Computed values

scheelite-type potassium tetraoxotechnetate(VII) by DFT-r2SCAN => G-modulus 13.1 GPa, elastic modulus (E) 33.5 GPa, Poisson's ratio σ 0.28, theoretical density 3.31 g/cm³, bulk modulus 25.1 GPa, universal elastic anisotropy index 0.38
antiperovskite Sr3SnO (Pm-3m) by r2SCAN+rVV10 => G-modulus 41.5 GPa, elastic modulus (E) 97.9 GPa, Poisson's ratio σ 0.18, theoretical density 4.91 g/cm³, bulk modulus 50.8 GPa, universal elastic anisotropy index 0.01; vs expt.: density = 4.78 g/cm³ (perovskite type)
ZrTaSe4 (C2/m) by r2SCAN+rVV10 => G-modulus 27.6 GPa, elastic modulus (E) 67.2 GPa, Poisson's ratio σ 0.22, theoretical density 6.87 g/cm³, bulk modulus 33.1 GPa, universal elastic anisotropy index 3.2
Zr$_2$MoAl$_3$ (R$\bar{3}$m, rhombohedral) by DFT-r2SCAN => G-modulus 85.6 GPa, elastic modulus (E) 213 GPa, Poisson's ratio σ 0.24, theoretical density 5.56 g/cm³, bulk modulus 138 GPa, universal elastic anisotropy index 0.13
TiRh6Ga (P4/mmm) by DFT-r2SCAN => G-modulus 109 GPa, elastic modulus (E) 284 GPa, Poisson's ratio σ 0.31, theoretical density 11 g/cm³, bulk modulus 246 GPa, universal elastic anisotropy index 1.1
MnRh$_2$O$_6$ (P4$_2$/mnm, tetragonal) by r2SCAN+U => G-modulus 94.3 GPa, elastic modulus (E) 251 GPa, Poisson's ratio σ 0.33, theoretical density 6.56 g/cm³, bulk modulus 245 GPa, universal elastic anisotropy index 5.4
YIrSi$_2$ (Immm, orthorhombic) by DFT-r2SCAN => G-modulus 74.0 GPa, elastic modulus (E) 190 GPa, Poisson's ratio σ 0.29, theoretical density 7.91 g/cm³, bulk modulus 148 GPa, universal elastic anisotropy index 0.39
CaPdGe$_2$ (Immm, orthorhombic) by DFT-r2SCAN => G-modulus 36.0 GPa, elastic modulus (E) 94.9 GPa, Poisson's ratio σ 0.32, theoretical density 6.12 g/cm³, bulk modulus 85.8 GPa, universal elastic anisotropy index 0.66
MgV$_2$O$_4$ (C2/c, monoclinic) by r2SCAN+U => G-modulus 73.5 GPa, elastic modulus (E) 195 GPa, Poisson's ratio σ 0.33, theoretical density 4.25 g/cm³, bulk modulus 186 GPa, universal elastic anisotropy index 0.53; vs expt.: MgV2O4 (magnesiocoulsonite, Fd-3m): density = 4.31 g/cm³
Ca$_3$Pd$_2$Ga$_2$ (Pbcm, orthorhombic) by DFT-r2SCAN => G-modulus 27.4 GPa, elastic modulus (E) 71.1 GPa, Poisson's ratio σ 0.30, theoretical density 4.97 g/cm³, bulk modulus 58.6 GPa, universal elastic anisotropy index 0.31
Ba$_2$Mn$_2$F$_{11}$ (P3$_2$, trigonal) by r2SCAN+U => G-modulus 19.6 GPa, elastic modulus (E) 50.6 GPa, Poisson's ratio σ 0.29, theoretical density 4.47 g/cm³, bulk modulus 39.9 GPa, universal elastic anisotropy index 0.15
CrWN2 (Amm2) by DFT-r2SCAN => G-modulus 126 GPa, elastic modulus (E) 327 GPa, Poisson's ratio σ 0.30, theoretical density 10.8 g/cm³, bulk modulus 269 GPa, universal elastic anisotropy index 5.6